According to GGA-PBEsol, rhombohedral Fe$_{5}$V$_{3}$ (space group R32) (remark: doubtful) has a heat of formation of -0.17 eV/atom.
According to r²SCAN, hexagonal Sc$_{2}$MgB$_{6}$ (space group P6/mmm) has a heat of formation of -0.67 eV/atom.
According to SevenNet-l3i5 (machine-learned potential), cubic BaPO$_{3}$ (space group Fm$\bar{3}$m) has a heat of formation of -1.85 eV/atom.
According to r²SCAN, tetragonal Li$_{2}$NaKTe$_{2}$ (space group P4mm) has a heat of formation of -1.21 eV/atom.
According to GGA-PBEsol, MgZn5TeSSe4 (space group Cm) has a heat of formation of -0.69 eV/atom.
At the r²SCAN level, tetragonal Tl$_{2}$AsF$_{5}$ (space group I4mm) shows a heat of formation of -2.06 eV/atom.
According to HSE, monoclinic Ga$_{4}$VTa$_{3}$ (space group Cm) has a heat of formation of -0.26 eV/atom.
According to GGA-PBEsol, tetragonal HfZnN$_{2}$ (space group I$\bar{4}$2d) has a heat of formation of -1.00 eV/atom.
According to LDA, orthorhombic SnCdPSb (space group I2$_{1}$2$_{1}$2$_{1}$) has a heat of formation of 0.00 eV/atom.
At the GGA-PBEsol level, PdCd2Ga (space group Fmmm) shows a heat of formation of -0.21 eV/atom.
At the TM level, HgZn4Se4Te (space group Imm2) (remark: doubtful: it includes the strain energy of another functional's geometry) shows a heat of formation of -0.45 eV/atom.
According to SevenNet-l3i5 (machine-learned potential), orthorhombic In$_{2}$TiY$_{2}$ (space group Immm) has a heat of formation of -0.28 eV/atom.
According to SevenNet-0 (machine-learned potential), orthorhombic TiAg$_{2}$S$_{3}$ (space group Cmc2$_{1}$) has a heat of formation of -0.62 eV/atom.
According to LAK, monoclinic HgCsBrCl$_{2}$ (space group P2$_{1}$/m) (remark: doubtful: it includes the strain energy of another functional's geometry) has a heat of formation of -1.35 eV/atom.
According to SevenNet-0 (machine-learned potential), Mg2PtSn (space group P63/mmc) has a heat of formation of -0.57 eV/atom.
At the TM level, monoclinic BiSn$_{2}$Be$_{2}$Sb$_{3}$ (space group C2) (remark: doubtful: it includes the strain energy of another functional's geometry) shows a heat of formation of 0.10 eV/atom.
At the RPA@r2SCAN level, rhombohedral Ga$_{3}$InZn$_{2}$O$_{8}$ (space group R$\bar{3}$m) shows a heat of formation of -1.99 eV/atom.
At the r²SCAN level, MgHf3N4 (space group Pm-3m) shows a heat of formation of -1.93 eV/atom.
According to HSE, tetragonal SnCdLi$_{2}$S$_{4}$ (space group I$\bar{4}$2m) has a heat of formation of -0.95 eV/atom.
According to r²SCAN, tetragonal Rh$_{2}$Pt (space group I4/mmm) has a heat of formation of -0.02 eV/atom.
At the r2SCAN+D3(BJ)-ATM level, trigonal Zn$_{2}$Cd$_{4}$STe$_{5}$ (space group P3m1) shows a heat of formation of -0.52 eV/atom.
At the HSE level, rhombohedral Al$_{3}$GaNAs$_{3}$ (space group R3m) (remark: doubtful: it includes the strain energy of another functional's geometry) shows a heat of formation of -0.39 eV/atom.
At the LDA level, AlGeTe (space group R-3m) shows a heat of formation of -0.25 eV/atom.
According to r²SCAN, tetragonal RuTaZr (space group I4mm) has a heat of formation of -0.41 eV/atom.